Simulation summary

Calculations on B3PAsSb (P3m1) with revPBE+D3(BJ) (remark: doubtful: it includes the strain energy of another functional's geometry) yield an energy of formation of 0.07 eV/atom.

With PBE0@PBE, we obtain for the (110) face of SnSiO4 (C2221) (thickness t = 10.2 Å) a calculated band gap of 5.00 eV.

Calculations on the (010) face of MgCdZn2O4 (Cm) (thickness t = 8.3 Å) with PBE+D3(BJ) yield an ionization energy of 5.67 eV.

With PBEsol, we obtain for the (001) face of CoNiB2 (P21/m) (thickness t = 10.7 Å) a work function of 4.71 eV.

With MACE-MPA-0 (machine-learned potential), we obtain for Cu_i^× in 4H-zinc sulfide (32-atom supercell, S-rich conditions) a defect formation energy of 1.38 eV.

With PBEsol, we obtain for BeCd4Se2Te3 (Cm) a volume of 28.8 Å³/atom.

Calculations on the (001) surface of PdBiSb (P-1) (19.0 Å film) with AM05 yield a work function of 3.81 eV.

With r²SCAN, we obtain for the (001) surface of PdSn4 (Ccce) (12.8 Å film) (remark: doubtful: it includes the strain energy of another functional's geometry) a surface energy of 0.66 J/m2.

With HSE06@PBE, we obtain for BiSbSeTe2 (P21/m) a calculated band gap of 0.43 eV.

With PBEsol, we obtain for the (100) face of PdNi4 (C2/m) (thickness t = 7.2 Å) a surface energy of 2.27 J/m2.

Calculations on the (010) face of Ba2AlSb (Amm2) (thickness t = 10.5 Å) with PBE+D3(BJ) (remark: doubtful: it includes the strain energy of another functional's geometry) yield a surface energy of 0.76 J/m2.

With PBEsol, we obtain for the (0001) face of corundum-type indium oxide (R-3c) (thickness t = 9.7 Å) a mean distance to the nearest neighbour of 2.080 Å, a distance between the film's outermost nuclei of 7.352 Å and a shortest distance between two atoms of 1.991 Å.

Calculations on Co3NiCu (Imm2) with PET-OMat-S (machine-learned potential) yield a shear modulus (Hill average) of 84.42 GPa and a Young's modulus (Hill average) of 219.3 GPa.

With r²SCAN, we obtain for Sr2SbVO6 (Amm2) a density of states within about 0.4 eV of the Fermi level of 0.170 states/eV per atom, a spin polarisation near the Fermi level of 75.19 % and a largest spin moment on one atom of 0.526 μB.

Calculations on the (100) surface of ScCu3 (I4/mmm) (3.9 Å film) with PBE yield a density of states within about 0.2 eV of the Fermi level of 0.773 states/eV per atom.

With optB88-vdW, we obtain for V_Te^× (site 4 of 8) in MoW3Te8 (Pm) (24-atom supercell, referenced to the pure elements) (remark: doubtful: it includes the strain energy of another functional's geometry) a defect formation energy of 2.25 eV.